DFT results

Within HSE06, a substitutional selenium impurity at the antimony site (site 1 of 2) in ordered In₀.₇₅Ga₀.₂₅Sb [C2, no. 5] (site fraction 1/12) (remark: doubtful: it includes the strain energy of another functional's geometry) is found to have a substitution energy of -0.55 eV.

A substitutional zinc impurity at the magnesium site in BaCaMgAu₂ [I-4m2, no. 119] (site fraction 1/5) was studied in HSE06, where its substitution energy equals 0.13 eV.

Within HSE06, a substitutional zinc impurity at the cadmium site in wurtz-stannite copper cadmium tin sulphide (site fraction 1/4) is found to have a substitution energy of -0.29 eV.

Within r2SCAN, a substitutional magnesium impurity at the indium site (site 3 of 3) in ordered In₀.₃₇₅Ga₀.₆₂₅P₀.₂₅As₀.₇₅ [P1, no. 1] (site fraction 1/6) (remark: doubtful) is found to have a substitution energy of 0.04 eV.

A substitutional germanium impurity at the antimony site in cuprous hexafluoroantimonate (CuSbF₆) [Fm-3m, no. 225] (site fraction 1/4) was studied in PET-OMat-S (machine-learned potential), where its substitution energy equals 0.03 eV.

Within WC, a substitutional nickel impurity at the zinc site (site 2 of 3) in Y₆Zn₅Sn [C2/m, no. 12] (site fraction 1/10) (remark: doubtful: it includes the strain energy of another functional's geometry) is found to have a substitution energy of 0.02 eV.

A substitutional silicon impurity at the sulfur site (site 2 of 3) in silver orthothiophosphate (Ag₃PS₄) [Pmn2₁, no. 31] (site fraction 1/16) was studied in PBEsol, where its substitution energy equals 1.79 eV.

Within OFR2, a substitutional aluminum impurity at the niobium site in Nb₃S₄ [P6₃/m, no. 176] (site fraction 1/12) (remark: doubtful: it includes the strain energy of another functional's geometry) is found to have a substitution energy of 1.29 eV.